At the PBEsol level, wurtzite AlN with Ca on 25% of the cation sites and Ti on 25% of the cation sites (stress-free, one quasi-random Al24Ca12Ti12N48 cell, single domain) (remark: the same calculation in r2SCAN+rVV10 missed its lab check) shows a piezoelectric strain coefficient d33 of 21.5 pm/V, a piezoelectric strain coefficient d31 of -8.2 pm/V, a piezoelectric strain coefficient d15 of -4.0 pm/V and an effective piezoelectric coefficient d33,f of a clamped film along c of 10.95 pm/V.

At the r2SCAN level, wurtzite-type AlN with indium substituted on 8.33% of the cation sites ((0001) film, +2% biaxial strain, one Al₄₄In₄N₄₈ SQS, single-domain) (remark: not checked against measurements) shows an elastic modulus C11 of 349 GPa, an elastic modulus C12 of 107 GPa, an elastic modulus C13 of 102 GPa, an elastic modulus C33 of 317 GPa and an elastic modulus C44 of 119 GPa.

At the r2SCAN level, a freestanding 0.21 nm (0001) film of hexagonal VSi₂ (vanadium disilicide) [P6₂22] (1 ML thick) (remark: magnetic here, unlike the bulk, perhaps spuriously) shows a N(EF) of 0.654 states/(eV atom).

According to PBE0-D3(BJ)//ωB97X-D3(BJ), the electron-induced heterolytic cleavage MoOF₃ → MoF₃⁺ + O⁻ in the gas phase (remark: not checked against measurements) has a thermodynamic threshold energy at 0 K of 13.95 eV.

According to r2SCAN+rVV10, a C atom (in C2H7HfO3; bonded to 3 H and O; one of 2 alike) of the adsorbed product of the step O-Hf(OMe)3* + H2O → O-Hf(OH)(OMe)2* + MeOH (earlier: Hf(OMe)4 monomer binds at O-H and loses OMe as MeOH) on hydroxylated monoclinic HfO2(-111), with 2.3 terminal OH and 2.3 bridging OH per nm² (coverage 0.76 per nm²) (remark: the product may have lower forms) has a d_C-H of 1.09 Å, a d_C-O of 1.43 Å and a height along the surface normal, measured from the adsorbate-free slab's topmost heavy atom of 1.4 Å.

At the r2SCAN+rVV10 level, wurtzite-type Al₀.₆₇Sc₀.₃₃N with boron substituted on 16.7% of the cation sites ((0001) film, in-plane biaxial strain +2%, a single quasi-random Al₂₄Sc₁₆B₈N₄₈ configuration) (remark: not checked against measurements) shows a static dielectric tensor component ε11 = ε22 at constant strain (3 ∥ c) of 11.25 and a static k value along c at fixed strain of 18.02.

At the r2SCAN level, phosphorus on Al sites in the RuAl(110) / Si-terminated 3C-SiC(111) coincidence interface (one impurity atom per 1.64 nm², near-coincidence match of 13:20 surface cells, in-plane rotation 16.1°, misfit accommodated by straining SiC 0.8% and -1.3%) (remark: not checked against measurements; an idealized interface, with no sites tried inside the SiC; the host has moments that may be an artifact; includes a transfer of charge that parted faces wouldn't have) shows an energy of segregation to the SiC free surface created by fracture, from a substitutional site in bulk RuAl (negative if exothermic) of 1.25 eV.

According to rev-vdW-DF2, RuHOF₃(ads) → RuOF₃(ads) + H(ads) on the Ru(0001) surface (remark: this method puts whole depositions too far uphill) has a reaction energy with each species adsorbed separately of -0.43 eV.

At the r2SCAN level, the Σ5 (210)[001] symmetric tilt grain boundary in fcc Cu (pulled along its normal at 0 K with the lateral lattice held, 30-site bicrystal 3.6 Å across at its narrowest with boundaries 12 Å apart, 520 eV cutoff, strain counted from the clean bicrystal's length) shows a distance between the Cu-Cu neighbours that the load stretches most (at the highest stress) of 3.30 Å, a radius of the largest void, to the nearest nucleus (at the highest stress) of 2.3 Å and a largest lateral slip between neighbouring atoms (at the highest stress) of 0.1 Å.

At the PBE0-D3(BJ)//ωB97X-D3(BJ) level, gaseous WH (name: tungsten monohydride) (remark: not checked against measurements; includes a large, rough spin-orbit shift) shows an IP_vert of 8.13 eV, an adiabatic IE of 8.12 eV, an electron affinity at the fixed neutral geometry of 0.73 eV, an EA (adiabatic) of 0.74 eV and an E(neutral) − E(anion) at the anion's equilibrium geometry of 0.76 eV.

At the DD-r2SCAN level, Cd replacing Ga in wurtzite gallium nitride (ground-state structure at each charge state q) (remark: not checked against measurements) shows a (0/1-) level relative to the valence band maximum of 0.76 eV, a pressure coefficient of ε(0/-1) − EV of -1 meV/GPa and a pressure coefficient of EC − ε(0/-1) of 38 meV/GPa. When GaN (P63mc) is measured, the defect level above the valence band is 550 meV (for Cd, acceptor on Ga site, low concentration).

According to ωB97M-V//ωB97X-D3(BJ), the gas-phase ion-pair formation e⁻ + MoF2(NH2) → MoF2⁺ + NH2⁻ + e⁻ (remark: not checked against measurements) has a thermodynamic threshold energy at 0 K of 11.75 eV.

At the r2SCAN+rVV10 level, Co(CO)₃(NO) on θ = 0.25 ML O (fcc hollows, 2×2) on Ir(111) (molecular adsorption, coverage 0.98 nm⁻²) (remark: partly dissociated, with a bond stretched by over 18%; at best metastable, as a reacted form is lower in r2SCAN+rVV10) shows a surface distortion energy of 0.37 eV, an adsorbate distortion energy of 2.46 eV, an adsorbate-surface interaction energy E_int at the adsorbed geometry of -5.04 eV and a non-local van der Waals contribution to the adsorption energy of -0.83 eV.

According to r2SCAN + T-matrix and Boltzmann transport, O replacing P in 3C-gallium phosphide (defect charge -1, carrier-phonon scattering not included) (remark: this method missed its lab check on dopants that give free carriers; the defect's scattering is probably a little low) has a defect concentration for a 10% reduction in lattice thermal conductivity at room temperature of 2.7e+18 cm^-3 and a defect concentration for a 50% reduction in lattice thermal conductivity at room temperature of 4.6e+19 cm^-3.

At the LDA level, wurtzite AlN with In on 50% of the cation sites (stress-free, one quasi-random Al24In24N48 cell) shows a static dielectric tensor component ε11 = ε22 at constant strain (3 ∥ c) of 10.17 and a static k value along c at fixed strain of 11.54.

According to r2SCAN+rVV10//rev-vdW-DF2, an adlayer of CH on Mo(111) (1.2 nm² cell) (remark: the surface itself rearranges; at best metastable in rev-vdW-DF2; lies above a mixture of thinner and denser layers in rev-vdW-DF2) has an average formation energy per adsorbed species at 9.2 per square nanometre, relative to CH₄ and H₂ in the gas phase of 0.86 eV.

At the HSE06-D3//r2SCAN+rVV10 level, CO₂ adsorbed on H-terminated 4H-SiC(0001), with one H on each top Si atom (molecular adsorption, coverage 1.02 nm⁻²) (remark: not checked against measurements) shows an E_slab+ads − E_slab − E_ads,free of -0.16 eV.

According to ωB97X-D3(BJ), gaseous SiMe2(OSiMe3)2⁺ (doublet, cation of: octamethyltrisiloxane) has a shortest distance between bonded carbon and hydrogen atoms of 1.096 Å, a longest C–H bond length of 1.105 Å, a shortest distance between bonded silicon and carbon atoms of 1.836 Å, a longest Si–C bond length of 2.205 Å, a shortest distance between bonded silicon and oxygen atoms of 1.589 Å and a longest Si–O bond length of 1.699 Å.

According to HSE06, Se_Mo in free-standing monolayer 2H-MoSe₂ (remark: not checked against measurements) has a formation energy when neutral (from solid Se and bcc Mo) of 5.83 eV, a formation energy of the neutral defect under Mo-rich conditions of 6.98 eV and a formation energy of the neutral defect under Se-rich conditions of 3.52 eV.

According to HSE06, the Σ33 (225)[1-10] symmetric tilt grain boundary in rock-salt MgO (remark: not checked against measurements) has a work of separation into two free surfaces of 2.15 J m⁻².

According to ωB97M-V//ωB97X-D3(BJ), the gas-phase dissociative electron attachment e⁻ + Ir(C5Me5)(C2H4)2 → Ir(C2H4)2⁻ + C5Me5 (remark: not checked against measurements) has a thermodynamic threshold energy at 0 K of 3.21 eV.

At the LDA level, wurtzite-type ZnO with magnesium substituted on 50% of the cation sites ((0001) thin film, +3% epitaxial strain, one Zn₂₄Mg₂₄O₄₈ SQS supercell, lowest unconstrained path found for ferroelectric switching of 48 f.u.) (remark: not checked against measurements; its saddle is one of uniform reversal) shows a switching barrier Eb of 28.2 meV per formula unit.

At the ωB97M-V//r2SCAN+rVV10 level, the etch reaction ZnO(s) + 2 HCl(g) + 2 CH3CN(g) → ZnCl2(CH3CN)2(g) + H2O(g) of ZnO(s) [P63mc] (remark: only r2SCAN+rVV10 has a lab check's verdict) shows an overall reaction energy, normalised to the number of atoms removed of -1.08 eV.

At the HSE06 on r2SCAN geometries level, an In atom (neighbours O at 2.04, 2.04, 2.12 and 2.13 Å; nearest metal Zn at 3.08 Å; 2.44 Å from the defect) at an O vacancy (charge +1; the missing O was bonded to 2 In, 1 Ga and 1 Zn; nearest metals Zn at 2.2 Å, In at 2.2 Å, In at 2.4 Å, Ga at 2.8 Å and Zn at 3.2 Å) in InGaZnO₄ in the amorphous state (remark: not checked against measurements; a learned potential made the glass; it may ionize in a larger cell; this method's Ga and In couplings were 30 to 70% too small in two measured radicals; the isotropic part lacks core polarization; this form is never the stable one in HSE06) shows a ¹¹⁵In isotropic hyperfine coupling constant of 326 MHz, a ¹¹⁵In HFCC (smallest-magnitude principal component) of 314 MHz, a ¹¹⁵In A-tensor principal value (middle by absolute value) of 316 MHz and a largest-magnitude principal value of the ¹¹⁵In hyperfine tensor of 348 MHz.

At the B2GP-PLYP-D3(BJ)//ωB97X-D3(BJ) level, the loss of I⁻ from RuI₂(CO)₃ on gas-phase electron attachment to leave neutral RuI(CO)₃ (remark: not checked against measurements) shows a thermodynamic threshold energy at 0 K of -0.74 eV.

According to LC-ωPBE-D3(BJ)/SMD//B3LYP-D4 with no outer waters, the aqueous equilibrium [Ce(SO4)(H2O)7]⁺ + SO4²⁻ ⇌ [Ce(SO4)2(H2O)6]⁻ + H2O (ligand, in any protonation state: sulfate) (remark: the same calculation in ωB97M-V/SMD missed its lab check; the method's mean absolute error on like measurements is 8.8 log units) has a log10 of the association constant at 25 °C of 8.1.

According to transition-state theory on optB88-vdW//r2SCAN+rVV10, the reaction O-H* + B2H6 → O-B2H5* + H2 on a-Al₂O₃ slab with 7.2 surface OH per nm² (1.11 nm² supercell, gas pressure 10 Pa) (remark: r2SCAN+rVV10 missed its lab check on sticking probabilities; a higher saddle may lie on the way; includes a surface proton's move; one patch of a glass that a learned potential made; other bonds change too; the slab has a lower form) has a log10 of the site-normalized net reaction rate in s⁻¹ at 150 °C, with competing channels neglected of -0.5, a log10 of the site-normalized net reaction rate in s⁻¹ at 250 °C, with competing channels neglected of -0.3, a log10 of the site-normalized net reaction rate in s⁻¹ at 350 °C, with competing channels neglected of 0.0 and a log10 of the site-normalized net reaction rate in s⁻¹ at 450 °C, with competing channels neglected of 0.2.

According to scalar-relativistic LDA, a free pair of neutral lithium and bismuth atoms (zero of energy at infinitely separated atoms, lowest electronic state obtained) (remark: not checked against measurements; lacks spin-orbit coupling, which matters here) has a V(r = 1.3 Å) of 12.23 eV, a V(r = 1.4 Å) of 8.289 eV, a V(r = 1.5 Å) of 5.631 eV, a V(r = 1.6 Å) of 3.825 eV, a V(r = 1.8 Å) of 1.168 eV and a V(r = 2 Å) of -0.370 eV.

According to LAK ΔSCF on r2SCAN geometries, an O atom (neighbours Ga at 1.83 Å (which has 5 O), Ga at 1.86 Å (4 O), Zn at 2.06 Å (5 O)) in In-Ga-Zn oxide (amorphous, 1:4:1 metal atomic ratio) (quenched, defect-free, sample ID 1) (remark: not checked against measurements; a learned potential made the glass) has an O 1s core-level shift (CLS) from the mean O binding energy in the pristine film of -0.25 eV.

According to transition-state theory on rev-vdW-DF2//r2SCAN+rVV10, the reaction O-H* + Ru(EtCp)(dmpd) → O-Ru(dmpd)* + EtCpH (Ru(EtCp)(dmpd) = (2,4-dimethylpentadienyl)(ethylcyclopentadienyl)ruthenium) on methylated amorphous SiO₂ with 2.8 Si-CH₃/nm² and 1.4 OH/nm² (model of SiOCH) (1.45 nm² supercell, gas pressure 10 Pa) (remark: this method missed its lab check on sticking probabilities; one patch of a glass that a learned potential made; the product can fall back, so it assumes a further step that takes 1 s; the slab may have a lower form; with estimated vibrations) has a log10 of the site-normalized net reaction rate in s⁻¹ at 150 °C, with competing channels neglected of -18.1, a log10 of the site-normalized net reaction rate in s⁻¹ at 250 °C, with competing channels neglected of -17.0, a log10 of the site-normalized net reaction rate in s⁻¹ at 350 °C, with competing channels neglected of -14.4 and a log10 of the site-normalized net reaction rate in s⁻¹ at 450 °C, with competing channels neglected of -12.4.

At the optB88-vdW//rev-vdW-DF2 level, CH₂C(O)CHC(C)O(ads) → CH₂C(O)CHCC(ads) + O(ads) on the Co(0001) surface (remark: not checked against measurements) shows a reaction energy with each species adsorbed separately of -0.60 eV.

At the PBE0-D3(BJ)//ωB97X-D3(BJ) level, the gas-phase dissociative ionization e⁻ + SnHCl3 → SnHCl2 + Cl⁺ + 2 e⁻ (remark: not checked against measurements) shows a thermodynamic threshold energy at 0 K of 16.65 eV.